DFT results

Re(0001) with a terrace Cl coverage of 1.0 nm⁻², etch step *ReCl2 + *Cl → ReCl3(g) (the Re is an adatom, and takes Cl from the terrace), 1.05 nm² cell | r2SCAN+rVV10 | r(Re-Cl) at the TS, bond formed 2.76 Å | Re-Cl interatomic distance at the saddle point, shorter of two bonds the reaction breaks 3.38 Å | Re-Cl interatomic distance at the saddle point, longer of two bonds the reaction breaks 4.37 Å | lower bound on the imaginary frequency of the transition state 73 cm⁻¹